DFT-HSE06 gives a single Se-for-W substitution in a freestanding 2H-WSe2 monolayer strained in plane to εxx = εyy = +2% a stable defect charge q (EF = midgap) of 0.00 e, a q_max (stable charge states) of 1 e and a lower limit of the stable charge-state range of -1 e. r2SCAN+rVV10 gives P on S's site in free-standing monolayer 1T-HfS2 a stable defect charge q (EF = midgap) of -1 e. rev-vdW-DF2 predicts that carbon adatom on a single layer of InSe in vacuum, with no substrate has a stable defect charge q (EF = midgap) of 0.00 e. rev-vdW-DF2 gives P adsorbed on free-standing single-layer h-BN a stable defect charge q (EF = midgap) of 0.00 e. DFT-HSE06 predicts that interstitial Ga inside the layer of free-standing monolayer GaS has a stable defect charge q (EF = midgap) of 1 e, a q_max (stable charge states) of 1 e and a lower limit of the stable charge-state range of -1 e. DFT-HSE06 predicts that Ag_S point defect in suspended monolayer 2H-MoS2 has a stable defect charge q (EF = midgap) of 0.00 e, a q_max (stable charge states) of 1 e and a lower limit of the stable charge-state range of -1 e. dielectric-dependent range-separated hybrid r2SCAN predicts that interstitial S inside the layer of free-standing monolayer TiS3 has a stable defect charge q (EF = midgap) of 0.00 e, a q_max (stable charge states) of 1 e and a lower limit of the stable charge-state range of 0.00 e. dielectric-dependent range-separated hybrid r2SCAN gives C-for-S substitution in a freestanding 1T-phase PtS2 monolayer a stable defect charge q (EF = midgap) of 0.00 e, a q_max (stable charge states) of 1 e and a lower limit of the stable charge-state range of -1 e. dielectric-dependent range-separated hybrid r2SCAN predicts that Zr on W's site beside an adatom of H in free-standing monolayer 2H-WS2 has a stable defect charge q (EF = midgap) of -1 e, a q_max (stable charge states) of 1 e and a lower limit of the stable charge-state range of -1 e. DFT-HSE06 predicts that the Hf_Mo-V_Te defect pair in a free-standing 2H-MoTe2 monolayer has a stable defect charge q (EF = midgap) of -1 e, a q_max (stable charge states) of 1 e and a lower limit of the stable charge-state range of -2 e. DFT-HSE06 predicts that substitutional Cl on the S site of freestanding single-layer Janus MoSSe (2H phase) has a stable defect charge q (EF = midgap) of 1 e, a q_max (stable charge states) of 1 e and a lower limit of the stable charge-state range of 0.00 e. r2SCAN+rVV10 predicts that interstitial N inside the layer in free-standing monolayer 2H-MoSe2 has a stable defect charge q (EF = midgap) of 0.00 e. dielectric-dependent range-separated hybrid r2SCAN gives C-for-Se substitution in a freestanding 1T-phase SnSe2 monolayer a stable defect charge q (EF = midgap) of 1 e, a q_max (stable charge states) of 2 e and a lower limit of the stable charge-state range of -1 e. rev-vdW-DF2 gives Re on Zr's site in free-standing monolayer ZrNCl (β) (remark: a further charge may be stable) a stable defect charge q (EF = midgap) of 1 e. r2SCAN+rVV10 predicts that C on P's site in free-standing monolayer phosphorene has a stable defect charge q (EF = midgap) of 0.00 e. dielectric-dependent range-separated hybrid r2SCAN gives a vacancy of S in free-standing monolayer WSSe (Janus 2H) (remark: a charge is only barely stable) a stable defect charge q (EF = midgap) of 0.00 e, a q_max (stable charge states) of 1 e and a lower limit of the stable charge-state range of -1 e.